Simulation summary

| formula | method | result |
|---|---|---|
| B hop (q = +1) along Si³⁺-O-Si³⁺ bridge 21 in model E of the SiO2/Si(110) interface (∠Si-O-Si = 139°) | HSE06 hybrid DFT | ΔEf referenced to the atom in the Si crystal and the host at the same charge q 1.22 eV; E_final − E_initial for the jump -0.150 eV; energy barrier for the hop 1.59 eV |
| F hopping along Si³⁺-O-Si⁴⁺ at a Si(111)/SiO2 interface, model B (across 22: Si-O-Si 137°) at -2.4% strain with charge -1 | HSE06 (CP2K, on relaxed structures, arrangements: 3) | ΔEf referenced to the atom in the Si crystal and the host at the same charge q -2.31 eV |
| Ga migration in the +1 charge state along the O-Si⁴⁺-O path at the Si(110)/SiO2 interface (model E, around site 30, Si-O-Si angles 169° and 150°) | HSE06 (VASP, on a learned potential's structure, mesh: 2) | ΔEf referenced to the atom in the Si crystal and the host at the same charge q 2.29 eV |
| P hopping along O-Si⁴⁺-O in amorphous SiO2, model F (around 50: Si-O-Si 126° and 130°) with charge +1 | HSE06 hybrid DFT | ΔEf referenced to the atom in the Si crystal and the host at the same charge q -0.53 eV; E_final − E_initial for the jump 1.99 eV; energy barrier for the hop 3.09 eV |
| Li jump between two O neighbors of Si⁴⁺ at a thick (001) Si/SiO2 interface (structure D, charge state +1, around site 21, Si-O-Si = 135° and 130°) | r2SCAN (CP2K, relaxed, mesh: 1) | ΔEf referenced to the atom in the Si crystal and the host at the same charge q -2.57 eV |
| Ga hopping along Si²⁺-CH2(for O)-Si²⁺ at a thick Si(001)/SiO2 interface, model F (across 12: Si-O-Si 141°) at -0.1% strain with charge +1 | r2SCAN (VASP, on a learned potential's structure, mesh: 2) | ΔEf referenced to the atom in the Si crystal and the host at the same charge q 2.75 eV |
| a-SiO2 model A with H migrating along O-Si(IV)-O around site 40 (Si-O-Si = 128° and 128°, charge state +1) | HSE06 (VASP, on relaxed structures, arrangements: 3) | ΔEf referenced to the atom in the Si crystal and the host at the same charge q -5.30 eV |
| Si diffusion across the Si⁴⁺-O-Si⁴⁺ bridge in amorphous SiO2 (model F, site 24, Si-O-Si bond angle 131°, charge state +1) | HSE06 hybrid DFT | ΔEf referenced to the atom in the Si crystal and the host at the same charge q -0.16 eV; E_final − E_initial for the jump -0.190 eV; energy barrier for the hop 0.83 eV |